Calculations on Cr6SnSi (space group Pm-3) with OFR2 (remark: doubtful: it includes the strain energy of another functional's geometry) yield an energy of mixing from Cr3Si and Cr3Sn in the Pm-3n structure of 22.54 meV/atom.